Crystal & Case & Method & Remark & F–Hf bond length of the newly formed bond in the product [Å] \\
\hline
chlorinated (-111) face of monoclinic-phase HfO2 with 2.3 singly coordinated and 6.9 bridging Cl ligands per nm² & reaction Cl* + MoF6 → F* + MoF5Cl, slab cell with a surface area of 1.31 nm² & r²SCAN+rVV10 & includes the strain of a crowded layer & 1.93 \\